Computed values

vdW-DF-C09 gives a (110)-oriented ScHfIrPd surface (F-43m, no. 216) (film thickness 11.5 Å) (remark: doubtful: it includes the strain energy of another functional's geometry) a specific surface energy of 1.89 J m-2.
MACE-MPA-0 (machine-learned potential) gives a (100)-oriented BeHg2Te3 surface (Cmc2_1, no. 36) (film thickness 19.6 Å) a specific surface energy of 0.08 J m-2.
SevenNet-0 (machine-learned potential) gives a (11-20)-oriented Ir2Cu3Al3 surface (P3m1, no. 156) (film thickness 6.2 Å) a specific surface energy of 1.36 J m-2.
SCAN+rVV10 predicts that the (110) facet of magnesium boron nitride (Mg3BN3) (P4/mmm, no. 123) (film thickness 10.9 Å) (remark: doubtful: it includes the strain energy of another functional's geometry) has a specific surface energy of 0.97 J m-2.